At the rev-vdW-DF2//r²SCAN+rVV10 level, the etch step (*Si)SiCl3 + H(g) → *Si• + SiHCl3(g) (H• breaking the last Si-Si back bond; once the site has reacted with 2 Cl2) on Si₀.₅Ge₀.₅(100)-2×1 capped with one Cl per dimer atom (initial bonded neighbors of one Si at the site: Cl 2.05 Å, Cl 2.06 Å, Cl 2.06 Å, Si 2.46 Å, 1.22 nm² slab cell) (remark: r2SCAN+rVV10 missed its lab check on barriers; includes the strain of a crowded layer; one random arrangement of the alloy; semilocal DFT tends to lower or remove radicals' barriers; the saddle covers only part of the step) shows a barrier height measured from the adsorbed state of 0.22 eV, an apparent activation barrier relative to the separated reactants of 0.16 eV, a reverse reaction barrier with the products still adsorbed of 3.68 eV and a maximum energy climb along the path through desorption, from any state to a later one of 0.29 eV.
According to RPBE ΔSCF on r²SCAN+rVV10 geometries, a surface Cu atom (bonded to 9 Cu, and to C of the adsorbate; 0.1 Å above the adsorbate-free surface's top heavy atom; one of 6 alike) beside the adsorbed product of the step W(CO)5* → W(CO)4* + CO* (earlier: W(CO)6 dissociates at its bond to CO) on adsorbate-free Cu (111) facet (surface concentration Γ = 1.14 nm⁻²) (remark: its lab check passed, but had no case like this; the product may have lower forms) has a Cu 2p3/2 core-level binding energy relative to E_F (calibrated against one experimental peak) of 932.98 eV and a Cu 2p3/2 binding energy shift relative to the substrate peak of 0.16 eV.
At the r²SCAN+rVV10 level, the etch step F2(g) → F (on a further Si and a further Si) + F (on the site's neighbour Si), with the surface's Si-Si parted (the first reaction of F2 near the Si-Si dimer bond of (*Si)2(*SiH)SiH; biaxially strained by -2%) on H-terminated Si(100)-(2×1) (one H per dimer atom) (1.14 nm² supercell) shows an outward supercell dipole with surface-bound products minus that of the starting surface of -0.14 e Å.
At the ωB97M-V/SMD//B3LYP-D4 level, the H₃PO₄-promoted aqueous-phase hydrolysis of the Si-O linkage in the Si(OH)₃-OSi(OSiH₃)₃ cluster representing SiO₂ (3 additional explicit water molecules, 1 M etchant, associative pathway, not the lowest path found) (remark: this method missed its lab check) shows an overall free-energy barrier ΔG‡ (25 °C, largest climb from the reactants or any earlier minimum) of 70.2 kJ/mol.
According to r²SCAN on HSE06 geometries, Cd on Sn's site in rutile SnO2 in P42/mnm (charge +1, spin 3/2, about C1 symmetry, nucleus: Sn with 6 O at 1.99 to 2.11 Å, 2.11 Å from the atom with the most spin) has a net unpaired spin inside the atomic Voronoi polyhedron of -0.007 electrons.
At the rev-vdW-DF2 with spin-orbit coupling level, 6-layer WS₂ with AbA BcB CaC AbA CaC BcB stacking (sites labeled bottom to top, uppercase for anions and lowercase for cations) (remark: not checked against measurements) shows a fraction of the VBM state localized on layer 6 from the bottom of 3 %, a CBM energy at 0.53 of the distance from Γ to K, referenced to the top-surface vacuum level of -4.366 eV, a fraction of the CBM state localized on layer 1 from the bottom of 29 %, a fraction of the CBM state localized on layer 2 from the bottom of 35 %, a fraction of the CBM state localized on layer 3 from the bottom of 20 % and a fraction of the CBM state localized on layer 4 from the bottom of 8 %.
According to RPBE, one Co ad-atom on Co(0001), θ_N = 1/4 (remark: the added element's arrangement is assumed) has a shortest distance to an N atom at the transition state of the lowest-barrier hop of 1.77 angstrom, a height above the topmost atom of the clean surface at the saddle point of the lowest-barrier hop of 0.80 angstrom, an atoms-in-molecules (AIM) charge at the saddle point of the minimum-barrier hop of 0.41 e and an adatom local spin magnetic moment, magnitude, by Hirshfeld analysis at the saddle of the minimum-barrier hop of 1.55 μ_B.
According to HSE06-D3(BJ)//r²SCAN+rVV10, the etch step (*N)2(*NH)Si(OCH3) + HCl(g) → (*N)2(*NH)SiCl + CH3OH(g) (HCl replacing OCH3) on β-Si3N4(0001) with 6.0 NH2 and 6.0 NH per nm² (1.50 nm² cell) (remark: r2SCAN+rVV10 missed its lab check on barriers; a higher saddle may lie on the way; a proton is already shared or passed in the adsorbed state; the saddle may be that of another motion) has a barrier height ΔE‡ above the adsorbed pre-reaction complex of 2.41 eV.
At the r²SCAN level, an O atom (bonded to 1 In, 1 Ga and 1 Zn; to 1 In, 1 Ga and 2 Zn without the defect; 3.27 Å from the defect) at an O vacancy holding one H (charge +1; as H on metal; the missing O was bonded to 1 In, 1 Ga and 2 Zn; nearest metals Ga at 1.8 Å, Zn at 2.2 Å, In at 2.5 Å, Zn at 2.9 Å and Ga at 3.2 Å) in a-InGaZnO (In:Ga:Zn = 1:1:2) (remark: not checked against measurements; a learned potential made the glass; without the cell's charged background, about 0.2 eV higher per unit of positive charge; with the core hole its sign may differ) shows an initial-state oxygen 1s core-electron binding energy minus its mean value in the film without defects of -0.20 eV and an initial-state O 1s core-level binding energy shift relative to the same atom in the defect-free structure of -0.38 eV.
At the HSE06-D3(BJ)//r²SCAN+rVV10 level, the reaction O-H* + W(NtBu)2(NMe2)2 → O-W(NtBu)2(NMe2)* + HNMe2 (first ligand exchange) on hydroxylated monoclinic HfO₂(1̄11) surface with terminal and bridging OH densities of 2.3 and 2.3 nm⁻², respectively (surface cell area 1.31 nm²) (remark: r2SCAN+rVV10 missed its lab check on barriers; a lower path may exist; the path ends above the lowest product, and the step's own rise may be far lower) shows an overall barrier height, largest energy difference between any state and a later, higher one, counting desorption of 0.92 eV.
According to DD-r²SCAN + one-dimensional multiphonon theory with HSE06 coupling, Mg on Al's site in alpha-Al2O3 in R-3c (net spin 2 μB at charge +1 and 1 μB at charge 0) (remark: from an extrapolated curve; such values missed their lab check badly, and real capture can be far faster) has a direct multiphonon-emission cross section for valence-band hole capture at room temperature, q = 0 of 2.1e-15 cm².
At the rev-vdW-DF2 level, solid Tl(C12H28NP2S2) (C12H28NP2S2 has SMILES CC(C)P(=S)(N=P([S-])(C(C)C)C(C)C)C(C)C) (molecular crystal, space group P-1, 2 formula units per primitive cell) (remark: this method missed its lab check on differences between like compounds) shows a zero-point contribution to ΔH_sub of -2.3 kJ/mol.
According to PBEsol on r²SCAN geometries, an additional molybdenum atom in the amorphous TeO₂ matrix (for q = 0, averaged over cells with only the lowest-energy site of each counted) (remark: not checked against measurements; a learned potential made the glass) has an insertion energy relative to bulk Mo of -1.92 eV and an insertion energy relative to an isolated Mo atom of -9.03 eV.
According to r²SCAN-D4/SMD//B3LYP-D4, the cleavage by HF with HCl of the Si–O bond of Si(NH₂)₃–OSiH₃, a silicon oxynitride cluster, in aqueous medium (1 M pre-complexed etchant, +3 explicit H2O, associative route, alternative to the lowest route found) (remark: this method missed its lab check) has an overall free-energy barrier ΔG‡ (25 °C, largest climb from the reactants or any earlier minimum) of 98.9 kJ/mol.
At the r²SCAN on HSE06 geometries level, Sc on Mg's site next to Sc on Mg's site in MgO in Fm-3m (charge 0, spin 1, about D2h symmetry, nucleus: O with 6 Mg at 2.06 to 2.11 Å, 4.77 Å from the atom with the most spin, mean of 4 alike) shows a C_Q(¹⁷O) of 0.15 MHz and a net unpaired spin inside the atomic Voronoi polyhedron of 0.000 electrons.
According to r²SCAN+rVV10, polar orthorhombic (Pca21) ZrO₂ with Ga on 12.5% of the cation sites and compensating vacancies on 3.12% of the O sites (-2% biaxial strain relative to the polar phase's (001) plane, lowest-energy orientation for this phase, one Zr₂₈Ga₄O₆₂ SQS cell) has a volume/cation of 33.68 Å3 and an average biaxial film stress σ_f (compressive negative) of -0.5 GPa.
According to rev-vdW-DF2, an ordered monolayer of the alcohol C4H10O (R-OH → RO* + ½ H2, R = butyl) on bare Mo(110) (4.09 molecules per nm², 2 per cell) has a tail gauche bond count of 0 per cell, a mean number of adsorbate–substrate bonds of 3 per molecule and a mean bond length between adsorbate O and surface Mo of 2.21 angstrom.
According to rev-vdW-DF2, the reaction Ni(EtCp)2(g) + 5/3 (CH3)2NNH2(g) → Ni(s) + 7 C2H4(g) + 10/3 HCN(g) (remark: this method missed its lab check, putting depositions too far uphill) has an electronic energy of reaction of 6.41 eV, a reaction free energy ΔG(T = 200 °C, p_i = 1 bar for each gas) of -0.32 eV, a reaction free energy ΔG(T = 300 °C, p_i = 1 bar for each gas) of -1.57 eV and a reaction free energy ΔG(T = 400 °C, p_i = 1 bar for each gas) of -2.80 eV.
At the HSE06+rVV10 on r²SCAN+rVV10 geometries level, single Sr atom on freestanding 1H-phase MoSe₂ monolayer with both Se atoms removed from each of two neighbouring columns (remark: not checked against measurements; leaving the opening costs more) shows a ΔE‡ for passage through the sheet, relative to the landing site of 0.42 eV.
According to PBE0-D3(BJ)//ωB97X-D3(BJ), the gas-phase oxidative addition of SiH₂Cl₂ to Co(CH₂CHCH₂)(CO)₂ to form Co(CH₂CHCH₂)(SiH₂Cl)Cl(CO)₂ (remark: the same calculation in ωB97M-V missed its lab check on transition metals' reaction enthalpies; a species has a lower, rearranged form; the path may end in a higher isomer of the product) has a ΔH_rxn at 298 K of 10.3 kJ/mol.
According to r²SCAN on r²SCAN+rVV10 geometries, one H2 molecule in amorphous Hf₂Si₂O₅N₂ network (at one cell's bottleneck, in a ring of 3 Hf, 2 Si, 2 N and 3 O atoms, centred 1.61 Å from the nearest atom of the undisturbed glass, closest contact H to O 1.75 Å) (remark: not checked against measurements; a learned potential made the glass) has an E_a for permeation (highest transition state on the easiest route through the glass vs. the free gas) of 1.12 eV and a diffusion activation energy E_D (maximum along the most favourable pathway through the glass, measured from the most stable site) of 1.12 eV.
At the r²SCAN level, cerium dioxide in Fm3̄m (fluorite, sheared on the (001) plane in the [100] direction, all other stresses relaxed to zero) shows a strain energy at 21% shear strain of 99.9 meV atom⁻¹ and a strain energy at 24.5% shear strain of 134.8 meV atom⁻¹.
At the GGA-PBEsol level, polar orthorhombic (Pca21) Hf₀.₅Zr₀.₅O₂ with Be on 3.12% of the cation sites and compensating vacancies on 1.56% of the O sites ((001) film, equibiaxial strain +2%, one SQS realization (Zr₁₆Hf₁₅BeO₆₃), lowest unconstrained path found for polarization switching in 32 f.u.) (remark: not checked against measurements; the path passes a structure below both polar states) shows an energy barrier for polarization reversal of 13.8 meV per formula unit.
According to PBEsol on r²SCAN geometries, vacancy-mediated migration of W in tantalum diboride in P6/mmm (substituting for Ta, as a complex with a vacant Ta site) (remark: not checked against measurements; activation energies built on it missed their lab check) has an E_m in the (001) plane of 5.99 eV, an upper bound on the migration barrier for three-dimensional diffusion of 8.59 eV and a maximum saddle-point energy of the dopant-moving jumps, with the lowest dopant–vacancy pair as zero of 5.49 eV.
According to r²SCAN ΔSCF on HSE06 geometries, a Hf atom (bonded to 5 O at 1.99 to 2.46 Å and 2 F at 2.16 to 2.26 Å; bonded to the added F; 0.7 Å into the orthorhombic Hf0.5Zr0.5O2 from the interface) at an O vacancy with added 2 F (charge 0; 0.7 Å into the orthorhombic Hf0.5Zr0.5O2 from the interface) in a stack of orthorhombic Hf0.5Zr0.5O2(100) on amorphous SiO2 (remark: atoms' shifts narrowly missed their lab check; one small model of the interface; the alloy is an ordered stand-in; the frozen core made Hf's shifts 21% too large in test molecules) has a XPS binding-energy shift of Hf 4f from the same atom's defect-free value of 0.69 eV.
At the r²SCAN level, a Zn atom (bonded to 5 O; 3.81 Å from the defect) at an O vacancy holding one H (charge +1; as H on metal; the missing O was bonded to 3 In; nearest metals In at 2.1 Å, In at 2.3 Å, In at 2.5 Å, Zn at 3.4 Å and In at 3.5 Å) in a-InGaZnO (In:Ga:Zn = 5:1:6) (remark: not checked against measurements; a learned potential made the glass; without the cell's charged background, about 0.2 eV higher per unit of positive charge; with the core hole its sign may differ) shows an initial-state zinc 1s core-electron binding energy minus its mean value in the film without defects of 0.12 eV and an initial-state Zn 1s core-level binding energy shift relative to the same atom in the defect-free structure of 0.03 eV.
According to rev-vdW-DF2 + harmonic transition-state theory, inward migration of O at the Ni-terminated (100) surface of δ-Ni₂Si (b shortest, c longest axis, 1.9 O atoms/nm², from the most stable site on top to the most stable one up to 2.15 Å below the surface) (remark: not checked against measurements) has a log₁₀ rate constant (s⁻¹) at 200 °C of -13.2, a log₁₀ rate constant (s⁻¹) at 300 °C of -8.6 and a log₁₀ rate constant (s⁻¹) at 400 °C of -5.4.
According to GGA-PBEsol, the band of the rock of CH3 bonded to Sn (the higher in wavenumber of 2 such; 3 modes per cell) at the reacting site before the step O-SnMe3* + H2O → O-SnMe2(OH)* + CH4 (earlier: SnMe4 binds at O-H and loses Me as CH4) on amorphous InGaZnO₄ with 6.9 OH/nm² (1.2 nm² supercell) (remark: not checked against measurements; one small patch, and a learned potential made the glass; rough, from few k-points) has a per-cell infrared absorption intensity summed over x and y in the surface plane of 200 km/mol.
According to GGA-PBEsol, BZO in Pm3̄m (cubic perovskite, uniaxial tension along [111], lateral stresses relaxed) (remark: past the first instability in r2SCAN) has a true tensile stress at 37.5% strain of 49.4 GPa, a true tensile stress at 40% strain of 50.8 GPa, a true tensile stress at 42.5% strain of 51.9 GPa, a true tensile stress at 45% strain of 52.6 GPa, a true tensile stress at 47.5% strain of 53.3 GPa and a true tensile stress at 50% strain of 53.3 GPa.
According to LAK ΔSCF on r²SCAN geometries, a hydroxyl's O at interstitial H (charge +1) in a-InGaZnO (In:Ga:Zn = 10:1:1) (remark: a learned potential made the glass; some sites aren't minima in HSE06; some sites include a lasting rearrangement of the glass) has a 1σ spread of the O 1s core-level binding-energy shift over 28 sites of 0.40 eV.
According to HSE, Si at the Al position paired with a vacancy on the N sublattice (SiAl–VN) in wurtzite aluminum nitride (charge -1, spin 1/2, about Cs symmetry, nucleus: N with 4 Al at 1.86 to 1.93 Å, 3.52 Å from the atom with the most spin, mean of 2 alike) has a ¹⁴N HFC principal value A_ii (lowest in magnitude) of 23.9 MHz, a principal component of A(¹⁴N) with the second-largest magnitude of 24.0 MHz, a principal ¹⁴N hyperfine coupling constant of largest magnitude of 31.0 MHz and a core polarisation term of the ¹⁴N isotropic HFCC of -1.84 MHz.
According to r²SCAN, Hf on La's site next to N on O's site in hexagonal La2O3 in P-3m1 (charge 0, at a 4-fold site of O, C3v symmetry, local vibrational mode: the highest of 3, mainly a stretch of Hf-N) has a kinetic energy distribution (KED) fraction for the N atom in the defect of 0.69, a mode kinetic energy fraction on O at 2.80 Å from the defect N atom (higher value of 2 such neighbors) of 0.09, a fractional contribution to the mode's kinetic energy from the smaller contributor of 2 oxygen atoms 2.80 Å from the defect's nitrogen of 0.09, a squared amplitude of the normalised mass-weighted eigenvector on one O atom at a distance of 2.81 Å from the defect N of 0.09, a fraction of the mode's kinetic energy on a Hf atom 1.96 Å from the defect's N atom of 0.02 and an angle of the mode eigenvector to the crystallographic c axis at the defect's nitrogen atom of 0 deg.